Simulation summary

Task: estimate the HSE06 result for α-Zn3P2 (P42/nmc).
Answer: calculated energy band gap 1.20 eV
In experiments on it, the band gap is 1.5 eV.